crystal & space group & case & functional & remark & surface energy γ [J/m²] \\
\hline
Ba$_3$ZnAl$_4$ & Pmmn & (100) face & r2SCAN & - & 0.62 \\
2H-tungsten(IV) sulfide & P6$_3$/mmc & (0001) face & r2SCAN+rVV10 & - & 0.19 \\
MnPt$_2$Se$_6$ & C2/m & (20$\bar{1}$) face & r2SCAN & - & 0.22 \\
ZrAuGa & P$\bar{6}$m2 & (10$\bar{1}$2) face & PBEsol & - & 1.63 \\
rubidium trifluoromethanolate & P2$_1$/c & (011) face & r2SCAN+rVV10 & - & 0.27 \\
Cu2CdGeTe3S & Cm & (001) surface & r2SCAN+rVV10 & may be polar & 0.79 \\
Fe$_3$GaSi$_2$ & P6/mmm & (0001) face & r2SCAN & - & 2.04 \\
Ag$_2$HgGeTe$_3$S & Cm & (001) face & r2SCAN & may be polar & 0.54 \\
Nb$_8$Os & I4/mmm & (110) face & r2SCAN & - & 2.42 \\
Li$_3$TiIn$_4$ & P4/mmm & (001) face & r2SCAN & - & 0.67 \\
NbCl4 & C2/m & (20-1) surface & r2SCAN+rVV10 & - & 0.12 \\
YPt$_2$Si & Pnma & (201) face & r2SCAN & - & 1.48 \\